Simulation summary

We ran DFT-r2SCAN on the (001) surface of GaAlS3 (#12) (13.5 Å film) and found that its electron affinity (EA) is 4.90 eV. When ordered HfSSe0.5Te0.5 (#156) is calculated with DFT-PBEsol (remark: doubtful: it includes the strain energy of another functional's geometry), the formation energy per atom is -1.33 eV/atom. We ran PBE+D3(BJ) on Ga4AlP5 (I-4m2) and found that its calculated min. direct gap is 1.589 eV. We ran DFT-HSE06 on a film, in (110) orientation, of europium monoxide (about 9 Å thick) (remark: doubtful: this k-mesh is coarse for a metal) and found that its vacuum work function is 2.24 eV. When neutral Si on the Ta site in TaSi4C5 (#156) (40-atom cell, from the pure elements) is calculated with PET-MAD-S 1.6 (machine-learned potential), the E_f is -0.41 eV. When a film, in (11-20) orientation, of NaCrSe2 (about 8 Å thick (on the ordered crystal's own axes)) is calculated with DFT-PBE, the a-axis length is 6.539 Å, the b lattice parameter is 7.160 Å, the average nearest-neighbour interatomic distance is 2.574 Å and the thickness d from the bottommost to the topmost atom is 5.829 Å. We ran DFT-PBEsol on the (0001) surface of W3Re (#166) (4.5 Å film) and found that its surface energy σ is 3.80 J m-2. We ran DFT-PBE on neutral Ga on the P site in CuPt-ordered GaP0.5As0.5 (28-atom cell, from the pure elements) (remark: doubtful: it includes the strain energy of another functional's geometry) and found that its E_f is 2.50 eV. When the (11-20) surface of KSrCO3F (P-6m2) (5.2 Å film) is calculated with DFT-PBE (remark: doubtful: it includes the strain energy of another functional's geometry), the surface energy σ is 0.42 J m-2. We ran DFT-PBEsol on a neutral Sn vacancy (6-fold site) in Hf3Sn3N8 (R-3m) (28-atom cell) (remark: doubtful: the moment doesn't fit the electron count, so bands are partly filled on this k-mesh) and found that its calculated electronic gap between occupied and empty levels is 0.000 eV. When tetragonal potassium bifluoride is calculated with HSE03, the calculated width of the largest electronic gap close to EF is 9.125 eV and the calculated electronic gap between occupied and empty levels is 9.125 eV. We ran DFT-r2SCAN on a neutral Si interstitial in LaRhSi3 (I4mm) (25-atom cell) and found that its maximum change in position of a host atom is 1.051 Å. We ran PW91 on the (001) surface of rock-salt AgCl (Fm-3m) (8.2 Å film) and found that its calculated band-gap energy is 1.11 eV. In experiments on bulk AgCl (Fm-3m), the band gap is 3.28 eV. We ran DFT-PBEsol on beta-silicon nitride and found that its calculated band-gap energy is 4.11 eV. Experiment gives Si3N4 (amorphous) a band gap of 5.0 eV (approximate value). We ran DFT-PBEsol on a neutral Mg vacancy (site 1 of 4) in magnesium sulfide (#186) (48-atom cell, Mg-rich) and found that its E_f is 6.25 eV. We ran DFT-PBE on Be2AlNi3 (#164) and found that its K0 is 169 GPa.